DFT results

Q: What does PBE give for GaAlO$_{3}$ [R$\bar{3}$, no. 148]?
A: The configurational energy (R32 ordering taken as zero) is -7.796 meV per atom.